Compound	Space group	Case	Functional	Remark	Computed bandgap [eV]	experiment
C2SiTi	R3m, #160	uniaxially strained by +1% along [0001]	HSE06	-	2.04	-
Al4BSb5	R3m, #160	-	PBEsol	-	0.00	-
AgCuLaSr	F-43m, #216	using the CaLaAgCu cell parameters	HSE06	-	0.00	-
ClO6PtRb	P312, #149	+1% uniaxial deformation along [0001], cell otherwise fixed	HSE06	-	3.25	-
Co2HfSi2	I4/mmm, #139	-	PBEsol+DMFT	-	0.00	-
Al2B4Hf3	R32, #155	uniaxially strained by +1.6% along [1-100]	HISS	-	0.00	-
CdPbSe4Sn2	P2/m, #10	under biaxial strain of +1.6% in the (001) plane, other dimensions fixed	HSE06	-	0.00	-
Li2MgSiTe4	I-42m, #121	uniaxially strained by -2% along [100]	HSE06	-	2.22	-
ordered AlAs0.2Sb0.8	I-4, #82	P = 0.5 GPa	HLE17	-	1.74	-
ordered In0.25Ga0.5Al0.25P	P3m1, #156	-	GW (G0W0 from HSE06)	-	2.21	-
Li2NaP	Fm-3m, #225	-	HSE06	-	2.12	-
CaLaPS	R3m	-	HISS	-	1.75	-
6H-CdI2	P3m1, #156	-	evGW0@r2SCAN	-	3.86	CdI2 (phase not stated): band gap 3.48 eV
SnZn3	R-3m, #166	-	HSE06	-	0.00	-
Al4Ni	R-3m, #166	-	WC	-	0.00	-
Ga5Ti3	Pmmm, #47	-	PBEsol	-	0.00	-
ordered Cd0.5Zn0.5S0.875Se0.125	P3m1, #156	-	r2SCAN-L	-	1.03	-
Al2AsGaP2	P3m1, #156	uniaxially strained by -1% along [11-20]	LDA	-	1.20	-
K5H4F	R-3m	+2.4% shear strain between [0001] and [11-20]	r2SCAN0	-	5.48	-
Mg3ZnS3Te	Pm	-	r²SCAN	-	2.63	-
AsLu2O2	I4/mmm, #139	-	HSE06	-	0.00	-
ordered Mg0.75Zn0.25O	Pm-3m, #221	-4.5% uniaxial deformation along [111], cell otherwise fixed	GW (G0W0 from r2SCAN)	-	5.22	-
AuInSn	F-43m	-	HSE06	-	0.00	-
scheelite-type AsBiO4	-	biaxial ε∥ = -1%, (110) plane	r2SCAN0	-	5.40	-
I4KRb2Tl	P2/m, #10	uniaxially strained by +1.2% along [100]	DD-r2SCANH	-	5.59	-
I6Mo	R-3, #148	P = 8 GPa	HSE06	-	0.00	-
BrF3PdRbTl	Pm, #6	biaxial ε∥ = -2%, (001) plane	GW (G0W0 from HSE06)	-	4.73	-
Na2O3Pd	C2/m, #12	-	r2SCAN+D3(BJ)-ATM	-	1.45	-
Hf2TiRh9	P-3m1	-	optB86b-vdW	-	0.00	-
O5Ta2	Pmmn, #59	using the V2O5 cell parameters	HSE06+D3(BJ)	-	4.21	unstrained O5Ta2 (phase not stated): band gap 3.9 eV
Ba4Pd4Te3Se	Imm2	-	HSE06	-	0.60	-
CaO6PtRh	P312, #149	-	HSE06	doubtful	0.32	-